DFT results

the reaction HCOOH* → CHOH* + O* on Rh(111) precovered with 2.5 Me-amd per nm², 1.57 nm² cell, Me-amd: N,N'-dimethylacetamidinate by RPBE//rev-vdW-DF2 (remark: the barrier may be too high, as the path starts above the reactants' lowest state; the clean surface's value is doubtful; the clean surface's cell may differ in width) -> transition-state destabilisation relative to the clean surface, both energies referenced to the gas (positive = less stable) 0.22 eV